monoclinic niobium selenide Nb2Se3 in P2_1/m
functional: r²SCAN+rVV10, for the best-conducting or the mean polarisation
remark: above a zero of ε1 at 1.44 eV that is too damped to count
first plasmon energy Ep (best-conducting or mean polarisation): 21.64 eV

cubic magnesium hafnium nitride MgHf3N4 in Pm-3m
functional: r²SCAN, for the best-conducting or the mean polarisation
first plasmon energy Ep (best-conducting or mean polarisation): 2.74 eV

Na2Ag2Sn in R-3m, wavelength: 633, thickness: 10
functional: PBEsol, for the best-conducting or the mean polarisation
remark: above a zero of ε1 at 2.35 eV that is too damped to count
first plasmon energy Ep (best-conducting or mean polarisation): 9.20 eV

tetragonal intermetallic Li2AuSn2 in I4_1/amd
functional: r²SCAN, for the best-conducting or the mean polarisation
remark: above a zero of ε1 at 1.93 eV that is too damped to count
first plasmon energy Ep (best-conducting or mean polarisation): 12.26 eV

trigonal intermetallic LiAuZn in P3m1
functional: r²SCAN, for the best-conducting or the mean polarisation
first plasmon energy Ep (best-conducting or mean polarisation): 10.39 eV

Li2Mg2HgCd5 in R-3m
functional: r²SCAN, for the best-conducting or the mean polarisation
first plasmon energy Ep (best-conducting or mean polarisation): 8.75 eV

tetragonal lithium platinum antimonide Li5Pt3Sb3 in I-4m2, wavelength: 633, thickness: 10
functional: PBEsol, for the best-conducting or the mean polarisation
first plasmon energy Ep (best-conducting or mean polarisation): 2.32 eV

trigonal calcium mercury nitride Ca2HgN in P-3m1, wavelength: 1550, thickness: 10
functional: PBEsol, for the best-conducting or the mean polarisation
first plasmon energy Ep (best-conducting or mean polarisation): 2.19 eV
interband onset energy (interband ε₂ = 1, best-conducting or average polarisation): 0.48 eV

tetragonal intermetallic SrPd2Be2 in I4/mmm, wavelength: 633, thickness: 10
functional: PBEsol, for the best-conducting or the mean polarisation
remark: above a zero of ε1 at 4.91 eV that is too damped to count
first plasmon energy Ep (best-conducting or mean polarisation): 12.19 eV

tetragonal intermetallic LuMgSn in I4/mmm
functional: r²SCAN+rVV10, for the best-conducting or the mean polarisation
remark: above a zero of ε1 at 1.49 eV that is too damped to count
first plasmon energy Ep (best-conducting or mean polarisation): 14.06 eV

hexagonal mercury iodide Hg4I in P6/mmm
functional: r²SCAN+rVV10, for the best-conducting or the mean polarisation
first plasmon energy Ep (best-conducting or mean polarisation): 6.42 eV

monoclinic NbTe2 in C2/m
functional: r²SCAN+rVV10, for the best-conducting or the mean polarisation
first plasmon energy Ep (best-conducting or mean polarisation): 19.30 eV

NaCu2S2 in R3m, wavelength: 633, thickness: 10
functional: r²SCAN, for the best-conducting or the mean polarisation
first plasmon energy Ep (best-conducting or mean polarisation): 1.90 eV

trigonal H2 Hf2 N1 in P-3m1
functional: r²SCAN+rVV10, for the best-conducting or the mean polarisation
first plasmon energy Ep (best-conducting or mean polarisation): 19.03 eV

trigonal C1 Hf4 N2 S2 in P-3m1
functional: r²SCAN+rVV10, for the best-conducting or the mean polarisation
first plasmon energy Ep (best-conducting or mean polarisation): 1.97 eV

tetragonal intermetallic Ca2Mg2Zn in I4/mmm, wavelength: 250, thickness: 10
functional: PBEsol, for the best-conducting or the mean polarisation
first plasmon energy Ep (best-conducting or mean polarisation): 10.55 eV